Calculated properties

Cs5Co3O8 (#5) by r2SCAN+U → formation energy -1.31 eV/atom
GaNbO4 (gallium niobate) (#8) by r2SCAN+U → formation energy -2.54 eV/atom
Cs2ClF2 (#140) by r²SCAN → formation energy -2.25 eV/atom
Pd3In2Bi4 (#123) by r²SCAN → formation energy -0.29 eV/atom
TbPtGe2 (Immm) by r²SCAN → formation energy -0.96 eV/atom
HgReF6 (#148) by r²SCAN → formation energy -2.05 eV/atom
Ti3SeBr7 (#156) by r2SCAN+rVV10 → formation energy -1.45 eV/atom
AsO2Cl3 (P21) by r2SCAN+D4 → formation energy -0.62 eV/atom
AgIrF7 (#12) by r²SCAN → formation energy -1.52 eV/atom
Si3B2N6 (#157) by GGA-PBE → formation energy -0.84 eV/atom
AgScSe2 (C2) by r2SCAN+rVV10 → formation energy -1.26 eV/atom
La2AuTl (#51) by r²SCAN → formation energy -0.67 eV/atom